First-principles data

LaBiSe2Cl2 (P4mm)
functional: PW91
electron effective mass: 0.19 electron masses